compound & space group & system & method & remark & result \\
\hline
CdZn3S3Se & R3m, rhombohedral & -0.5% [0001] uniaxial strain & PBEsol & - & avg. transverse strain εT 0.133 % \\
CsCl-type AlCo & - & - & PBE & - & D(E) averaged from about 0.2 eV below to about 0.2 eV above EF 0.448 states/eV per atom; Fermi velocity averaged over the Fermi surface 3.037 10⁵ m/s \\
CdCl2 & R-3m & +4.5% shear strain between [0001] and [1-100] & MACE-MPA-0+D3(BJ) (machine-learned potential) & without LO-TO splitting & highest-frequency Γ mode without LO–TO splitting 230 1/cm \\
WMoN2 & P-6m2, hexagonal & -1.2% biaxial strain parallel to (0001) & PBEsol & - & relative change in the (0001) interplanar spacing 0.941 % \\